BLYP run on In₂Al₄As₄BiP [P3m1], 1 + 1 superlattice finished: DOS near E_F (about ±0.4 eV) = 0.156 states/eV per atom